{"formula": "CaMgRh2In2", "sg": "P21/m", "case": "no spin", "xc": "r2SCAN", "density [g/cm³]": 6.87, "cohesive energy [eV/atom]": 3.75, "states at Fermi level [per eV per atom]": 0.50}